First-principles data

orthorhombic As1 Co1 Nb1 (Pnma, no. 62), (010) slab, 3.7 Å thick film
functional: vdW-DF2
workfunction: 4.59 eV

Ag1 F12 Nb2, freestanding sheet
functional: HSE
workfunction: 9.04 eV

Ag3 Au4 Pd1, (100) slab, t_film ≈ 10 Å, surface ∥ parent {110}_tet
functional: r²SCAN
workfunction: 4.74 eV

orthorhombic Fe1 Si1 Ta1 (Pnma, no. 62), (100) slab, 12.2 Å thick film
functional: r²SCAN
remark: doubtful
workfunction: 4.79 eV

monoclinic ordered Hf₀.₇₅Zr₀.₂₅STe (Pm, no. 6), freestanding sheet, 2 monolayers
functional: mBEEF
workfunction: 5.20 eV

SrAuAg (Pnma), (110) surface, 6.0 Å film
functional: GGA-PBEsol
workfunction: 3.52 eV

tetragonal ordered InP₀.₅As₀.₅ (P4/mmm, no. 123), (110) slab, 13.9 Å thick film
functional: PBEsol+D3(BJ)
workfunction: 4.68 eV

hexagonal Ga1 Mg2 (P6₃/mmc, no. 194), (101̄0) slab, 10.8 Å thick film
functional: r²SCAN
workfunction: 3.91 eV

Ca3IrIn3Ge2 (P-62m), (10-10) surface, 6.3 Å film
functional: r²SCAN
workfunction: 3.53 eV

rhombohedral Ag2 Al2 Cu1 (R3m, no. 160), (112̄0) slab, 7.1 Å thick film
functional: r2SCAN+rVV10
workfunction: 4.33 eV

ordered WSe₀.₅Te₁.₅, Cl substituting for Te (site 1 of 3) in a sheet, 1 of 18 replaced
functional: GGA-PBEsol
remark: doubtful
workfunction: 3.41 eV

tetragonal As1 Cu1 Ge1 Zr1 (P4/nmm, no. 129), (100) slab, 9.2 Å thick film
functional: optPBE-vdW
workfunction: 4.64 eV

tetragonal Au1 Cu1 Zr1 (I4mm, no. 107), (100) slab, 8.5 Å thick film
functional: r²SCAN
workfunction: 3.95 eV

tetragonal Co4 Ga3 Ge1 (P4/mmm, no. 123), (110) slab, 8.0 Å thick film
functional: GGA-PBEsol
workfunction: 4.86 eV

tetragonal Ni4 Ti1 (I4/m, no. 87), (110) slab, 7.9 Å thick film
functional: GGA-PBEsol
workfunction: 4.49 eV

orthorhombic Ga1 Mg1 Pd1 (Pnma, no. 62), (100) slab, 5.8 Å thick film
functional: r²SCAN
workfunction: 3.65 eV